Calculated properties

We ran PET-OMat-S (machine-learned potential) on neutral Se on the Pb site (Se$_\text{Pb}$) (next to 5 S and 1 Se) in Pb$_{2}$Sn$_{4}$S$_{3}$Se$_{3}$ [Pm] (24-atom cell, chemical potentials of the pure elements) and found that its formation energy E$_{f}$ is 2.05 eV.
We ran PBE on a neutral P vacancy in zinc-blende GaP [F-43m] (32-atom cell, P-rich) and found that its formation energy E$_{f}$ is 3.51 eV.
When a neutral Fe vacancy defect (Vac$_\text{Fe}$) in Na$_{2}$FeZnAs$_{2}$ [P$\bar{4}$m2] (24-atom cell, chemical potentials of the pure elements) is calculated with PBEsol (remark: not the ground state), the formation energy E$_{f}$ is -0.24 eV.
When the neutral Li interstitial (Li$_\text{i}$) in β-magnesium silicide (24-site supercell, μ_Si at the Si-rich limit) is calculated with BLYP, the formation energy E$_{f}$ is 0.31 eV.
When a neutral Y vacancy in BiYO2Te [I4mm] (25-atom cell, from the pure elements) is calculated with PET-OMat-S (machine-learned potential), the formation energy E$_{f}$ is 8.45 eV.
When neutral interstitial C (C$_\text{i}$) in YC$_{6}$ [P6$_{3}$/mmc] (42-site supercell, μ_C at the C-rich limit) is calculated with PET-OMAD-S (machine-learned potential), the formation energy E$_{f}$ is 2.37 eV.
When the neutral H interstitial (H$_\text{i}$) in alumina [R$\bar{3}$] (70-site supercell, μ_O at the O-rich limit) is calculated with LDA (remark: doubtful: it includes the strain energy of another functional's geometry), the formation energy E$_{f}$ is 3.66 eV.
We ran PBEsol on neutral Mg on the In site (Mg$_\text{In}$) (next to 6 In and 6 Zr) in MgZrInC [P$\bar{6}$m2] (32-atom cell, chemical potentials of the pure elements) and found that its formation energy E$_{f}$ is 1.00 eV.
When the neutral O interstitial (O$_\text{i}$) in WMoS$_{2}$Se$_{2}$ [P$\bar{6}$m2] (24-atom cell, chemical potentials of the pure elements) is calculated with SCAN (remark: doubtful: it includes the strain energy of another functional's geometry), the formation energy E$_{f}$ is 0.93 eV.
We ran PBEsol on a neutral Cl vacancy defect (Vac$_\text{Cl}$) in potassium tetrachloropalladate(II) [P4/mmm] (28-atom cell, chemical potentials of the pure elements) and found that its formation energy E$_{f}$ is 2.51 eV.
We ran PBE+D3 on a neutral S vacancy defect (Vac$_\text{S}$) (2-fold site) in antimony trisulfide [C2/m] (30-site supercell, μ_Sb at the Sb-rich limit) (remark: doubtful: it includes the strain energy of another functional's geometry) and found that its formation energy E$_{f}$ is 0.98 eV.
When a neutral Ti vacancy defect (Vac$_\text{Ti}$) (site 1 of 3) in Ti$_{4}$Pt$_{4}$Ge$_{3}$Si [Amm2] (24-atom cell, chemical potentials of the pure elements) is calculated with r²SCAN (remark: doubtful: it includes the strain energy of another functional's geometry), the formation energy E$_{f}$ is 4.53 eV.